Calculated properties

| compound | space group | system | method | remark | result |
|---|---|---|---|---|---|
| a-InGaZnO4 (cooling rate 3 K/ps) | - | O atom (bonded to 1 Ga and 2 Zn; 2.87 Å from the defect) at an O vacancy holding one H (charge +1; as H on metal; the missing O was bonded to 1 Ga and 3 Zn; nearest metals Ga at 1.8 Å, Zn at 1.9 Å, Zn at 2.9 Å, Zn at 3.1 Å and Ga at 3.3 Å) | r2SCAN | not checked against measurements; a learned potential made the glass; includes a lasting rearrangement of the glass; without the cell's charged background, about 0.2 eV higher per unit of positive charge; with the core hole its sign may differ | initial-state O 1s binding energy relative to the average for oxygen in the defect-free film 0.01 eV; initial-state contribution to the O 1s binding energy shift, referenced to the same atom with no defect present 0.13 eV |
| non-crystalline In–Ga–Zn oxide with [In]:[Ga]:[Zn] = 5:1:6 | - | Zn atom (bonded to 4 O; 3.52 Å from the defect) at an O vacancy (charge +2; the missing O was bonded to 1 In, 1 Ga and 2 Zn; nearest metals In at 2.2 Å, Zn at 2.6 Å, Zn at 2.8 Å, Ga at 2.9 Å and Zn at 3.0 Å) | LAK on r2SCAN geometries | such values missed their lab check; a learned potential made the glass; the structure isn't a minimum in HSE06 | ⁶⁷Zn quadrupolar coupling constant C_Q 33.5 MHz |
| dissociation of adsorbed SiH2Br into SiH2* and Br* on Si-terminated t-MoSi2(112) (tetragonal) | - | - | harmonic transition-state theory on rev-vdW-DF2 | this method missed its lab check on barriers | log10 k_fwd (s⁻¹) at 200 °C 7.5; log10 k_fwd (s⁻¹) at 300 °C 8.4; log10 k_fwd (s⁻¹) at 400 °C 9.0; 300 °C reverse rate constant per site at unit coverages, log10(k/s⁻¹) 4.1 |
| tungsten disilicide | I4/mmm | - | r2SCAN | - | average Bader charge of W 0.08 e; average Bader charge of Si -0.04 e |
| otherwise H-covered Ge(110) | - | band of the Ge-H stretch of GeH bonded to three Ge (3 modes per cell) at the reacting site after the step H2S(g) → SH* + H* (at two bonded surface atoms (bare Ge and bare Ge)), 1.4 nm² cell | PBEsol | the product may have lower forms | ⟨d⟩ of the stretching bonds 1.550 Å |
| vacancy-compensated Ga-doped Pca2₁ Hf0.5Zr0.5O2, Ga on 6.25% of cation sites and vacancies on 1.56% of O sites | - | (001) thin film, in-plane biaxial strain -1%, one Hf15Zr15Ga2O63 quasirandom supercell, homogeneous ferroelectric switching along the Pbcm path in which O²⁻ penetrates the cation planes | LDA | the same calculation in r2SCAN+rVV10 missed its lab check; real films switch at far lower fields | intrinsic coercive field from the maximum slope of the switching path, forward 16.7 MV/cm; intrinsic switching field from the maximum slope of the energy path, backward 15.1 MV/cm |
| interstitial O in amorphous In-Ga-Zn oxide (In:Ga:Zn = 3:1:1) | - | at a site where it rests at charge 0 as a peroxide ion, with O bonded to In at 2.11 Å, In at 2.11 Å, and O bonded to Zn at 2.06 Å, In at 2.15 Å | HSE06 | a learned potential made the glass; not checked against measurements, and a related check on crystals missed; a single hole may be bound too weakly; one site in one model; a lower form of another sort isn't counted | acceptor level (0/-) below Ec 0.09 eV; double acceptor level (-/2-) below Ec 1.51 eV; acceptor level (0/-) above Ev 2.12 eV; double acceptor level (-/2-) above Ev 0.71 eV |
| clean Si(001)-2×1 | - | reaction BH3(g) → BH2* + H* (dissociative adsorption; BH2 goes to the C atom and H to the Si atom) at the two atoms of one dimer (bare Si and bare C), 2.36 nm² cell | r2SCAN+rVV10 | this method missed its lab check on barriers; a lower path may exist; no saddle was found | Ea from the start of the path 0.00 eV |
| ordered Hf0.5Zr0.5O2 | Pc | vacancy–vacancy defect pair (V_Hf–V_O), ordered alloy, ground-state structure in each charge state | HSE06 | not checked against measurements | ΔE_form at ε_vol = -1.5% (hydrostatic), q = -2, EF at VBM 114 meV; ΔE_form at ε_vol = +1.5% (hydrostatic), q = -2, EF at VBM -123 meV; E_form(ε_biax = -2%) − E_form(ε_biax = 0), (001) plane, q = -2, EF = EV -114 meV; E_form(ε_biax = +2%) − E_form(ε_biax = 0), (001) plane, q = -2, EF = EV -90 meV; change in defect formation energy at -1% strain under uniaxial stress along [100], charge state -2, Fermi level at the VBM -36 meV; change in defect formation energy at +1% strain under uniaxial stress along [100], charge state -2, Fermi level at the VBM 16 meV |
| the gas-phase reaction SnMe2 → SnMe + Me | - | - | ωB97M-V//PBE0-D3(BJ) | spin-orbit coupling is treated only roughly | bond dissociation enthalpy at 298 K 230.8 kJ/mol; Gibbs free energy change of the reaction at 298 K and 1 bar 191 kJ/mol; Gibbs free energy change of the reaction at 500 K and 1 bar 162 kJ/mol; Gibbs free energy change of the reaction at 700 K and 1 bar 133 kJ/mol |
| non-crystalline In–Ga–Zn oxide with [In]:[Ga]:[Zn] = 3:2:1 | - | In atom (bonded to 4 O at 1.99 to 2.17 Å), quenched, defect-free, sample ID 2 | HSE06 on r2SCAN geometries | such values missed their lab check, which had only other elements; a learned potential made the glass | nuclear quadrupole interaction constant C_Q(¹¹⁵In) -365 MHz |
| bare Mo(110) surface | - | reaction [C2H5S]* + MoCl5 → Cl* + [C2H5S]MoCl4 at a full inhibitor layer of ethanethiol (bound by EtSH → C2H5S* + ½ H2; 5.9 per nm²), in-plane cell area 1.54 nm², pressure of the gas 10 Pa | transition-state theory on r2SCAN+rVV10 | not checked against measurements; each molecule is taken to wait as the bound ion; from a constrained structure, not a true saddle; the adsorbed precursor is ionized, so this holds only at about one per cell; the products lie above the transition state; the top may be a constrained point on the way into the layer; with estimated vibrations | Arrhenius activation energy of the reaction from the adsorbed state at 400 °C 1.67 eV; log10 of the frequency factor for reaction of the adsorbed molecule in s⁻¹ at 400 °C 12.4; log10 of the rate constant from the adsorbed state in s⁻¹ at 400 °C -0.2 |